First-principles data

Cu2PdSn (space group P21/m), (001) biaxial strain, ε = +0.5%
functional: PBEsol
density of states within about 0.2 eV of the Fermi level: 0.351 states/eV per atom
energy relative to the unstrained cell: 0.335 meV/atom
mean in-plane stress, positive in tension: 0.873 GPa

HfTiB4 (space group P6/mmm)
functional: PBEsol
density of states within about 0.2 eV of the Fermi level: 0.125 states/eV per atom

Zn3PBi (space group Pmm2), (001) biaxial strain, ε = +2.4%
functional: PBEsol
density of states within about 0.2 eV of the Fermi level: 0.236 states/eV per atom
mean in-plane stress, positive in tension: 1.242 GPa

IrCu3 (space group R-3m), lattice parameters set to IrCo3 values
functional: LDA
density of states within about 0.2 eV of the Fermi level: 0.548 states/eV per atom
mean Fermi velocity: 4.957 10⁵ m/s

anti-NiAs-type niobium mononitride, -0.8% uniaxial strain parallel to [1-100]
functional: LAK
density of states within about 0.2 eV of the Fermi level: 0.276 states/eV per atom
mean Fermi velocity: 4.367 10⁵ m/s

VMoC2 (space group P4/mmm), lattice parameters set to TaMoC2 values
functional: PBE
density of states within about 0.2 eV of the Fermi level: 0.683 states/eV per atom
mean Fermi velocity: 4.573 10⁵ m/s

AuCuSn2 (space group Pnnm)
functional: LDA
density of states within about 0.2 eV of the Fermi level: 0.328 states/eV per atom

gallium(III) antimonide (space group I-4m2), under an applied pressure of 1 GPa
functional: r2SCAN
density of states within about 0.2 eV of the Fermi level: 0.348 states/eV per atom
mean Fermi velocity: 12.99 10⁵ m/s

Al3Pt (space group Pm-3m)
functional: LDA
density of states within about 0.2 eV of the Fermi level: 0.432 states/eV per atom
mean Fermi velocity: 6.814 10⁵ m/s

Ba2PNbO6 (space group P4/mmm)
functional: PBE
density of states within about 0.2 eV of the Fermi level: 0.063 states/eV per atom

Bi2RuScO6 (space group P4/mmm), under an applied pressure of 8 GPa
functional: PBE
density of states within about 0.2 eV of the Fermi level: 0.377 states/eV per atom
spin polarisation near the Fermi level: -29.38 %
largest spin moment on one atom: 0.615 μB

Nb6RhPt (space group P4/mmm)
functional: r2SCAN
density of states within about 0.2 eV of the Fermi level: 0.904 states/eV per atom

In (space group I4/mmm), +1.2% biaxial strain in the (001) plane
functional: PBE+D3(BJ)
density of states within about 0.2 eV of the Fermi level: 0.452 states/eV per atom
mean Fermi velocity: 14.88 10⁵ m/s
mean in-plane stress, positive in tension: 0.494 GPa

Zr2NS (space group R-3m)
functional: LDA
density of states within about 0.2 eV of the Fermi level: 0.371 states/eV per atom
mean Fermi velocity: 5.918 10⁵ m/s

CoNiGe2 (space group Pmn21), (001) biaxial strain, ε = +1%
functional: PBE
density of states within about 0.2 eV of the Fermi level: 0.416 states/eV per atom
energy relative to the unstrained cell: 1.796 meV/atom
mean in-plane stress, positive in tension: 2.265 GPa

CoNi2Cu (space group P-6m2), on the lattice of RuNi2Cu
functional: r2SCAN
density of states within about 0.2 eV of the Fermi level: 1.084 states/eV per atom
mean Fermi velocity: 3.213 10⁵ m/s
spin polarisation near the Fermi level: -72.23 %
largest spin moment on one atom: 2.051 μB

SrCu2Ga (space group R-3m), -1% uniaxial strain parallel to [0001]
functional: WC
density of states within about 0.2 eV of the Fermi level: 0.484 states/eV per atom
mean Fermi velocity: 6.237 10⁵ m/s

MnNiP (space group P-62m), +1.6% biaxial strain in the (0001) plane
functional: PBE+rVV10L
density of states within about 0.2 eV of the Fermi level: 0.717 states/eV per atom
spin polarisation near the Fermi level: -58.91 %
largest spin moment on one atom: 2.451 μB

ZrTiCrN3 (space group P3m1)
functional: PBEsol
remark: not the ground state
density of states within about 0.2 eV of the Fermi level: 0.387 states/eV per atom
spin polarisation near the Fermi level: 3.63 %

rock-salt europium(II) oxide, under uniaxial strain of +1% in the [111] direction, other dimensions fixed
functional: LAK
remark: doubtful
density of states within about 0.2 eV of the Fermi level: 0.414 states/eV per atom
spin polarisation near the Fermi level: 90.86 %

LiCo3C (space group Pm-3m), without spin polarization
functional: RPBE
density of states within about 0.2 eV of the Fermi level: 1.387 states/eV per atom

BiSbS3 (space group R3m), under an applied pressure of 8 GPa
functional: PBEsol
density of states within about 0.2 eV of the Fermi level: 0.231 states/eV per atom

Hg2BiBr (space group R-3m)
functional: LDA (VWN)+SOC
density of states within about 0.2 eV of the Fermi level: 0.542 states/eV per atom
mean Fermi velocity: 4.217 10⁵ m/s

FeCo2NiB2 (space group Cm)
functional: PBE
density of states within about 0.2 eV of the Fermi level: 1.037 states/eV per atom
spin polarisation near the Fermi level: -45.99 %
largest spin moment on one atom: 1.910 μB